Simulation summary

| formula | system | functional | remark | substrate workfunction (WF) before SAM deposition [eV] |
|---|---|---|---|---|
| clean Mo(110) | ordered monolayer of the carboxylic acid C13H10O2 (R-COOH → RCOO* + ½ H2, R = biphenyl-4-yl), 4.77 molecules per nm², 2 per cell | optB88-vdW on rev-vdW-DF2 geometries | not checked against measurements; noisy by about 0.05 eV | 4.85 |
| bare Cu(100) | ordered monolayer of the thiol C12H10S (R-SH → RS* + ½ H2, R = biphenyl-4-yl), 4.51 molecules per nm², 2 per cell | r2SCAN+rVV10 on rev-vdW-DF2 geometries | not checked against measurements | 4.65 |
| clean Ta(110) | ordered monolayer of the phosphonic acid C12H27O3P (R-PO(OH)2 → RPO3H* + ½ H2, R = dodecyl), 3.72 molecules per nm², 2 per cell | optB88-vdW on rev-vdW-DF2 geometries | not checked against measurements; noisy by about 0.05 eV | 4.98 |
| clean Au(111) | ordered monolayer of the thiol C18H38S (R-SH → RS* + ½ H2, R = octadecyl), 3.92 molecules per nm², 2 per cell | rev-vdW-DF2 | not checked against measurements; without the herringbone reconstruction | 5.49 |
| clean Ag(111) | ordered monolayer of the phosphonic acid C10H6F17O3P (R-PO(OH)2 → RPO3H* + ½ H2, R = 1H,1H,2H,2H-perfluorodecyl), 2.32 molecules per nm², 1 per cell | optB88-vdW on rev-vdW-DF2 geometries | not checked against measurements; noisy by about 0.05 eV | 4.80 |
| clean W(110) | ordered monolayer of the thiol C4H10S (R-SH → RS* + ½ H2, R = butyl), 4.04 molecules per nm², 2 per cell | optB88-vdW on rev-vdW-DF2 geometries | not checked against measurements; noisy by about 0.05 eV | 5.07 |